Calculated properties

compound & space group & case & functional & result & experiment \\
\hline
Rh3SnB & P4/mbm & - & DFT-r2SCAN & density 10.46 g/cm³; decomposition energy (negative if stable) -4 meV/atom; cohesive energy 5.61 eV/atom; total density of states (TDOS) at E$_F$ 0.17 per eV per atom & - \\
PtTe7Se32 & P1 & - & r2SCAN+rVV10 & density 4.91 g/cm³; decomposition energy (negative if stable) 120 meV/atom; cohesive energy 2.66 eV/atom & - \\
AlAu$_6$Mg$_8$ & No. 148 & - & DFT-r2SCAN & density 7.94 g/cm³; decomposition energy (negative if stable) 13 meV/atom; cohesive energy 3.06 eV/atom; total density of states (TDOS) at E$_F$ 0.35 per eV per atom & - \\
BHfN$_5$Zr$_5$ & No. 12 & nonmagnetic calculation & DFT-r2SCAN & density 8.00 g/cm³; cohesive energy 7.16 eV/atom; total density of states (TDOS) at E$_F$ 0.289 per eV per atom & - \\
rock-salt TaC & Fm-3m & - & r2SCAN+rVV10 & density 14.50 g/cm³; cohesive energy 8.75 eV/atom; total density of states (TDOS) at E$_F$ 0.297 per eV per atom & density 14.65 g/cm³ (NaCl type, X-ray), cohesive energy 8.51 eV per atom (cubic, atomization energy from thermochemical data at 298 K) \\
Bi$_8$IrO$_{28}$Si$_7$ & No. 1 & - & DFT-r2SCAN & density 6.86 g/cm³; decomposition energy (negative if stable) 98 meV/atom; cohesive energy 5.18 eV/atom & - \\
Tm2Te5 & Cmcm & - & r2SCAN+D4 & density 8.01 g/cm³; decomposition energy (negative if stable) 45 meV/atom; total density of states (TDOS) at E$_F$ 0.15 per eV per atom & - \\
Mg$_6$MnO$_8$ & No. 225 & - & r2SCAN+U+rVV10 & density 3.75 g/cm³; decomposition energy (negative if stable) -12 meV/atom & - \\
Cs2Pt2Cd & R-3m & - & r2SCAN+rVV10 & density 6.11 g/cm³; decomposition energy (negative if stable) 22 meV/atom; cohesive energy 3.21 eV/atom; total density of states (TDOS) at E$_F$ 0.55 per eV per atom & - \\
SiTe & Cmc21 & - & DFT-r2SCAN & density 4.30 g/cm³; decomposition energy (negative if stable) 75 meV/atom; cohesive energy 3.50 eV/atom & - \\
BaCaGaF7 & P21/c & - & DFT-r2SCAN & density 4.55 g/cm³; decomposition energy (negative if stable) -2 meV/atom; cohesive energy 5.06 eV/atom & - \\
Co$_3$Fe$_2$Si & No. 65 & - & DFT-r2SCAN & density 7.86 g/cm³; decomposition energy (negative if stable) 43 meV/atom; cohesive energy 4.99 eV/atom; total density of states (TDOS) at E$_F$ 0.28 per eV per atom & - \\